Calculated properties

crystal & space group & case & functional & remark & result \\
\hline
Bi/Ru(0001) (single adatom, 1 ML H in fcc hollows) & - & - & r2SCAN+rVV10 & this method missed its lab check on barriers & hopping diffusion barrier in the easiest direction 0.999 eV \\
a-GaZnO (Ga:Zn = 5:1) & - & O atom (bonded to 2 Ga and 1 Zn; 2.79 Å from the defect) at an O vacancy (charge +2; the missing O was bonded to 2 Ga and 1 Zn; nearest metals Zn at 2.1 Å, Ga at 2.4 Å, Ga at 2.6 Å, Ga at 2.9 Å and Ga at 3.2 Å) & LAK on r2SCAN geometries & such values missed their lab check; a learned potential made the glass & quadrupole coupling C_Q of ¹⁷O 5.30 MHz \\
interstitial O in the Si$_{4}$O$_{5}$N$_{2}$/Si(001) interface region & - & 2.7 Å into amorphous Si$_{4}$O$_{5}$N$_{2}$ from interface 1, bonded to 1 N + 1 Si at charge 0 and to 2 Si at charge -2 & HISS & one site in one model; not converged with the cell's size; the same calculation in HSE06 missed its lab check & effective correlation energy U (charge -1) 0.32 eV \\
Si$_{2}$CN$_{4}$ & Aea2 & iridium on the carbon site ($\mathrm{Ir_{C}}$), at chemical potentials of 0 eV (Ir) and 0 eV (C) with respect to the elemental reference phases & r2SCAN with HSE06 band edges & the host itself is unstable; the chemical potentials are unsure; not converged with the cell's size; an unsure finite-size correction; not checked against measurements & formation energy with Fermi level at valence band top (charge -3) 17.37 eV; formation energy with Fermi level at valence band top (charge -4) 22.84 eV; formation energy with Fermi level at valence band top (charge -5) 29.57 eV \\
4H-SiC & P6$_{3}$mc & defect pair of scandium on the silicon site and oxygen at an interstitial site ($\mathrm{Sc_{Si}}$–$\mathrm{O_{i}}$), ground-state configuration in each charge state & r²SCAN & the spin is unsure; not checked against measurements & transition level above valence band (+1/0) 0.08 eV; pressure coefficient of the transition level's height above the valence band (+1/0) 5 meV/GPa; pressure coefficient of the transition level's depth below the conduction band (+1/0) -3 meV/GPa \\
a-InGaO (In:Ga = 2:1) & - & In atom (bonded to 5 O and 1 H; to 5 O without the defect; 2.28 Å from the defect) at interstitial H (charge -1; as H on metal; nearest metals In at 1.9 Å, In at 2.0 Å, In at 2.3 Å, Ga at 3.2 Å and In at 3.3 Å) & r²SCAN & not checked against measurements; a learned potential made the glass; usually not the lowest form at this charge; without the cell's charged background, about 0.2 eV higher per unit of positive charge; with the core hole its sign may differ & initial-state In 1s binding-energy shift (relative to its element's mean in the defect-free film) 0.00 eV; initial-state In 1s binding-energy shift (relative to the same atom without the defect) -0.08 eV \\
the reaction CH2C(O)CHCHCHCH* → CH2C(O)CHCHCHC* + H* on Pt(111) & - & - & r2SCAN+rVV10//rev-vdW-DF2 & the same calculation in rev-vdW-DF2 missed its lab check & activation barrier from the adsorbed reactant 0.64 eV \\
Ga interstitial at the a-SiO$_{2}$/a-InGaZnO$_{4}$ interface, structural model 2 & - & 0.5 Å into the amorphous InGaZnO4 from interface 2, bonded to 5 O at charge +3, bonded to 1 In + 3 O at charge +1 & HSE & one site in one model; the defect moves or rebonds away from this site; its depth differs with its charge & net spin moment (charge state +3) 0.00 μB; length of the Ga atom's shortest bond, to O (charge state +3) 1.879 Å; intrinsic atomic orbital (IAO) charge of the Ga atom (charge state +3) 1.07 e \\
the reaction TaF5* → TaF4* + F* on Al-terminated Al3Ta(110) precovered with 17.2 H per nm² & - & 1.4 nm² cell & r2SCAN+rVV10//rev-vdW-DF2 & the same calculation in rev-vdW-DF2 missed its lab check on clean surfaces' barriers; the surface itself rearranges; the search may have missed a lower arrangement of the layer; may include a further rebuilding of the surface; it binds differently on the clean surface & energy of the transition state less that on the clean surface, both relative to the gas 1.46 eV \\
Cu(100)-supported Re4 cluster & - & prior to any reaction with the substrate & r2SCAN+rVV10 & this method missed its lab check; the heaped form may be barely stable, or a saddle & energy of the heaped or upright form less the flat-lying form 2.19 eV \\
cubic BN & - & defect pair of magnesium on the boron site and a nitrogen vacancy ($\mathrm{Mg_{B}}$–$\mathrm{V_{N}}$), charge +1, spin 1/2, about C3v symmetry, nucleus: N with 4 B at 1.49 to 1.61 Å, 1.49 Å from the atom with the most spin, mean of 6 alike & r2SCAN on HSE06 geometries & in a test radical the isotropic part was over 25% off the all-electron value & isotropic ¹⁴N hyperfine coupling a 1.93 MHz; axial ¹⁴N hyperfine coupling b (A∥ = a + 2b) 1.36 MHz \\
wurtzite AlN & - & defect pair of beryllium on the aluminum site and calcium on the aluminum site ($\mathrm{Be_{Al}}$–$\mathrm{Ca_{Al}}$), defect charge -1, electron spin 1/2, point symmetry ~C1 & PBEsol on HSE06 geometries & - & net spin on all the Al atoms 0.02 electrons; net spin on all the Be atoms 0.00 electrons; net spin on all the Ca atoms 0.05 electrons; net spin on all the N atoms 0.93 electrons \\
Y substituted at the Ta position in non-crystalline TaC & - & avg. over sites & r²SCAN & a learned potential made the glass & Bader charge of Y 1.67 e; Bader volume of Y 13.0 Å³; magnetic moment of Y 0 μB; distance from Y to its nearest atom 2.36 Å \\
V$_{2}$N & P-31m & osmium on the nitrogen site ($\mathrm{Os_{N}}$), lowest of the nonequivalent sites, elemental-reference or zero-vacancy-energy bounds for the rich limits, equilibrium with other compounds disregarded & RPBE on r2SCAN geometries & not checked against measurements & solution energy (V-rich, Os from bulk Os) 3.76 eV; solution energy (N-rich, Os from bulk Os) 6.30 eV \\
Si$_{2}$N$_{2}$O & - & O knock-on, sinoite structure with c < b < a, coordination 2 Si, 200-atom supercell at 0 K, recoil ≈3° away from [100], 18° from the nearest bond vector, path missing the Si atom 1.6 Å ahead by 0.5 Å, one trajectory with a 35.7 eV recoil & r2SCAN molecular dynamics & - & potential energy over the perfect crystal's (at 312.06 fs) 15.44 eV; potential energy over the perfect crystal's (at 469.38 fs) 13.46 eV \\
monoclinic ZrO$_{2}$ & P2$_{1}$/c & palladium on the zirconium site ($\mathrm{Pd_{Zr}}$), charge +2, spin 1, about C1 symmetry, nucleus: O with 4 Zr at 2.16 to 2.33 Å, 3.99 Å from the atom with the most spin & HSE & a lower, rearranged state exists & isotropic ¹⁷O hyperfine coupling a -3.19 MHz; axial ¹⁷O hyperfine coupling b (A∥ = a + 2b) -2.49 MHz; quadrupole coupling eQVzz/h of ¹⁷O -0.82 MHz; field-gradient asymmetry η 0.81; net spin on the atom (in its Voronoi cell) 0.025 electrons; net s spin on the atom (in its PAW sphere) 0.001 electrons \\